[PET-MAD-S 1.6 (machine-learned potential)] Li2HCl (space group R-3m) (remark: without LO-TO splitting): maximum zone-center phonon frequency (no LO-TO splitting) = 751 1/cm